PBEsol+DMFT predicts that cadmium rhodium fluoride (CdRhF6) in R-3, #148 has a maximum PM-phase persistent d-shell moment of 0.916 μB and a highest instantaneous on-site magnetic moment of the d electrons of 1.347 μB.
HLE17 gives a (100)-oriented surface of rubidium sodium oxide (RbNaO) in P4/nmm, #129 (10.1 Å thick film) a VBM depth below vacuum of 2.92 eV.